Simulation summary

Compound & Space group & Method & Shear modulus [GPa] & Young's modulus [GPa] \\
\hline
tetragonal Ni$_3$P & I$\bar{4}$, No. 82 & r2SCAN & 63 & 173 \\
tetragonal AsCu$_2$ & P4/nmm, No. 129 & r2SCAN+rVV10 & 34 & 93 \\
rhombohedral BCrO$_3$ & R$\bar{3}$c, No. 167 & r2SCAN+U & 125 & 315 \\
V6O13 & C2/m & r2SCAN & 74 & 196 \\